[r2SCAN+rVV10] ScGe2VSe6 in Fdd2: formation energy = -0.81 eV/atom
[HSE06] Mg9Sb2AsN3 in Cmmm: calculated electronic band gap = 1.66 eV